Simulation summary

Crystal & System & Theory & Remark & Result \\
\hline
the gas-phase dissociation YCl3(CO) → YCl3 + CO & - & ωB97M-V//ωB97X-D3(BJ) & not checked against measurements & bond cleavage energy at 0 K 0.58 eV \\
polar orthorhombic (Pca21) Hf0.5Zr0.5O2 with Y on 12.5% of the cation sites, Ti on 6.25% of the cation sites and compensating vacancies on 3.12% of the O sites & stress-free, one quasi-random Hf13Zr13Y4Ti2O62 cell, uniform polarization reversal with oxygen crossing the cation planes, through Pbcm & HSE06 on r2SCAN+rVV10 geometries & not checked against measurements & ferroelectric switching energy barrier 156.2 meV per formula unit \\
solid Rh(C8H8)(C5H5) (C8H8 has SMILES C1=CC=CC=CC=C1) & molecular crystal, space group P21/c, 4 formula units per primitive cell, hypothetical packing copied from the Co analogue & PBE0-D4//rev-vdW-DF2 & the same calculation in rev-vdW-DF2 missed its lab check on differences between like compounds & energy of sublimation in the static-lattice approximation 95.1 kJ/mol; latent heat of sublimation at 298 K, estimated by subtracting 2RT from the static energy 90.1 kJ/mol; static sublimation energy (D4 dispersion term only) 100.5 kJ/mol \\
bare Mo(110) & reaction Mo-[C3H7Si]* + MoCl5 → Mo-MoCl4* + [C3H7Si]Cl at a full inhibitor layer of trichloro(propyl)silane (bound by Si(nPr)Cl3 → SiC3H7* + 3 Cl*; 2.0 per nm²), 1.54 nm² cell & rev-vdW-DF2//r2SCAN+rVV10 & not checked against measurements; its electronic state is in doubt; other bonds change too & energy of the adsorbed products relative to the separated reactants -1.63 eV \\
gaseous Ti(C6H6)2 & - & PBE0-D3(BJ) & - & dipole moment μ 0.00 D; HOMO energy -4.35 eV; theoretical ε_LUMO − ε_HOMO 3.21 eV; zero-point vibrational energy 530.1 kJ/mol; standard entropy S° at 298 K 394 J/(mol K) \\
amorphous In-Zn-O with In:Zn = 1:3 & In atom (neighbours O at 2.09, 2.12, 2.13, 2.14 and 2.15 Å; nearest metal Zn at 2.96 Å), defect-free, quenched sample 4 & r2SCAN ΔSCF & not checked against measurements; a learned potential made the glass & ΔE_B(In 3d) with respect to the pristine-film In average -0.27 eV \\
a-In2O3 & reaction In-O + H2O → In-OH + H-O of one molecule with one In-O bond, at one 2.02 Å bond picked for a low transition state, with the attacked In bonded to 6 O, and the leaving O to 3 In at angles of 98° and 138° to the bond & r2SCAN+rVV10 & not checked against measurements; a learned potential made the glass; other bonds change too; the search is unsure in glasses with a metal & reactant complex energy with respect to the isolated molecule and the empty glass -0.41 eV \\
Al0.75Sc0.25N in the zinc blende structure with magnesium occupying 2.08% of the cation sites and oxygen 2.08% of the anion sites & stress-free, one quasi-random Al35Sc12MgN47O cell & r2SCAN+rVV10 & - & CN_eff(Al) 4.0; average bond distance of Al to its bonded neighbors 1.906 angstrom; CN_eff(Sc) 4.0; average bond distance of Sc to its bonded neighbors 2.062 angstrom; CN_eff(Mg) 4.0; average bond distance of Mg to its bonded neighbors 2.027 angstrom \\